{"formula": "InYS2", "sg": "R3m, #160", "xc": "PBEsol", "lattice constant a [Å]": 3.904, "lattice constant c [Å]": 22.40, "density [g/cm³]": 4.513, "mean distance to the nearest neighbour [Å]": 2.811, "mean distance from S to its 3 nearest neighbours [Å]": 2.720}
{"formula": "BaSnBi2", "sg": "Cmcm", "xc": "MACE-MPA-0 (machine-learned potential)", "shear modulus (Hill average) [GPa]": 6.86, "Young's modulus (Hill average) [GPa]": 19.22, "Poisson's ratio (Hill average)": 0.401, "longitudinal speed of sound in a polycrystal [km/s]": 2.312, "transverse speed of sound in a polycrystal [km/s]": 0.939, "elastic Debye temperature [K]": 95.89}
{"formula": "Cu2BaP2", "sg": "P4/nmm, #129", "case": "(100) surface, 8.5 Å film", "xc": "EV93", "density of states within about 0.2 eV of the Fermi level [states/eV per atom]": 0.442}
{"formula": "Al2NiNb", "sg": "P4/mmm, #123", "case": "Si_Al defect, 1 in 16", "xc": "r²SCAN+rVV10", "density of states within about 0.4 eV of the Fermi level [states/eV per atom]": 0.376}
{"formula": "La2PoH4", "sg": "R-3m, #166", "case": "La_i[0] defect, 49-atom cell", "xc": "r²SCAN+rVV10", "net spin moment of the cell [μB]": 1, "largest spin moment on one atom [μB]": 0.129}
{"formula": "Cr3Si", "sg": "Pm-3n, #223", "case": "Ir_Cr defect, 1 in 24", "xc": "r²SCAN", "density of states within about 0.4 eV of the Fermi level [states/eV per atom]": 0.700}
{"formula": "WTe2", "sg": "P-6m2", "case": "sheet, 1 layer", "xc": "TASK", "electron effective mass [m_e]": 0.29}
{"formula": "Zn2CaSrO4", "sg": "Pmn2_1, #31", "xc": "PBEsol", "electron effective mass [m_e]": 0.32}
{"formula": "KAuSe", "sg": "Cmcm", "case": "(010) surface, 12.2 Å film", "xc": "PBEsol", "electron affinity [eV]": 2.52}
{"formula": "SnGe4C", "sg": "Cm, #8", "case": "In_Ge defect (next to 1 C), 4.17% In", "xc": "LAK", "density of states within about 0.4 eV of the Fermi level [states/eV per atom]": 0.097}
{"formula": "Si6C5Ge", "sg": "Pm", "xc": "r²SCAN", "density of states within about 0.4 eV of the Fermi level [states/eV per atom]": 0.074}
{"formula": "PdZr2S4", "sg": "I4_1/amd, #141", "case": "Zr_Pd[0] defect, 28-atom cell", "xc": "r²SCAN", "remark": "doubtful", "net spin moment of the cell [μB]": 0.444, "largest spin moment on one atom [μB]": 0.051}
{"formula": "Zn5STe4", "sg": "Cm", "case": "Cl substituting for Te (site 2 of 2), 1 in 12", "xc": "PET-MAD-S 1.6+D3(BJ) (machine-learned potential)", "substitution energy [eV]": -0.10}
{"formula": "PdZrSi", "sg": "Pnma, #62", "case": "V_Si[0] defect, 24-atom cell", "xc": "LDA", "theoretical gap between filled and empty levels [eV]": 0.000}
{"formula": "Al2Ti5CN2", "sg": "R-3m, #166", "case": "Zr_Ti defect (next to 6 N), 1 in 20", "xc": "PBEsol", "density of states within about 0.4 eV of the Fermi level [states/eV per atom]": 0.435}
{"formula": "YLiPo2", "sg": "R-3m, #166", "case": "V_Y[0] defect, 28-atom cell, from the pure elements", "xc": "PBEsol", "formation energy [eV]": 4.75}
{"formula": "YB", "sg": "Cmcm, #63", "case": "(100) surface, 5.3 Å film", "xc": "LDA", "work function [eV]": 3.91}
{"formula": "Sn3Ge3Si8", "sg": "R3m", "case": "neutral Ge vacancy (site 2 of 3), 42-atom cell, from the pure elements", "xc": "LDA", "remark": "doubtful: it includes the strain energy of another functional's geometry", "formation energy [eV]": 2.07}
{"formula": "AlIn2NAs2", "sg": "I-4m2, #119", "case": "(100) surface, 4.0 Å film", "xc": "HSE06", "electron affinity [eV]": 3.90}
{"formula": "Au2Ag3Zn6", "sg": "C2/m", "case": "(100) surface, 12.5 Å film", "xc": "r²SCAN+SOC", "remark": "doubtful: it includes the strain energy of another functional's geometry", "surface energy [J/m2]": 0.78}
{"formula": "mu-Ni7Nb6", "case": "(10-11) surface, 8.2 Å film", "xc": "HISS", "work function [eV]": 4.16}
{"formula": "LaIrSbO6", "sg": "P312", "case": "(11-20) surface, 7.9 Å film", "xc": "HSE06", "largest spin moment on one atom [μB]": 0.591}
{"formula": "GaInCu2O4", "sg": "Imm2, #44", "case": "S_O defect (site 4 of 4), 1 in 16", "xc": "r²SCAN", "substitution energy [eV]": 2.75}
{"formula": "AgCuAs2O4", "sg": "P1, #1", "xc": "HLE16", "electron effective mass [m_e]": 1.42}
{"formula": "CoPt2Cu", "case": "(110) film, about 8 Å thick", "xc": "PBEsol", "magnetic moment [μB/atom]": 0.69}
{"formula": "In2Au3Pd4", "sg": "C2/m, #12", "xc": "MACE-MPA-0 (machine-learned potential)", "shear modulus (Hill average) [GPa]": 31.25, "Young's modulus (Hill average) [GPa]": 86.44, "Poisson's ratio (Hill average)": 0.383, "longitudinal speed of sound in a polycrystal [km/s]": 3.522, "transverse speed of sound in a polycrystal [km/s]": 1.534, "elastic Debye temperature [K]": 199.4}
{"formula": "Y3Ca", "sg": "P6_3/mmc, #194", "case": "(10-11) surface, 8.5 Å film", "xc": "r²SCAN", "surface energy [J/m2]": 0.96}
{"formula": "BiHf18Si11", "sg": "Amm2, #38", "xc": "OFR2", "density of states within about 0.4 eV of the Fermi level [states/eV per atom]": 0.626}
{"formula": "PdSeI2", "sg": "P-1", "xc": "PBEsol", "volume [Å³/atom]": 28.2}
{"formula": "AgNi6S8", "sg": "R-3, #148", "case": "V_S[0] defect (next to 1 Ag and 3 Ni), 30-atom cell, from the pure elements", "xc": "SOGGA", "remark": "doubtful: it includes the strain energy of another functional's geometry", "formation energy [eV]": 1.32}
{"formula": "AlTa2Hf2C3", "sg": "P6_3/mmc, #194", "xc": "PET-OMAD-S (machine-learned potential)", "bulk modulus [GPa]": 199}
{"formula": "WSi2C3", "sg": "Imm2, #44", "case": "(100) surface, 9.1 Å film", "xc": "r²SCAN", "density of states within about 0.2 eV of the Fermi level [states/eV per atom]": 0.265}